Crystal & Symmetry & Theory & Density [g cm⁻³] & Decomposition energy (negative if stable) [meV atom⁻¹] & Cohesive energy per atom [eV per atom] \\
\hline
Mg8Hg7TcSe8S8 & R3m & r²SCAN+rVV10 & 5.25 & 171 & 3.10 \\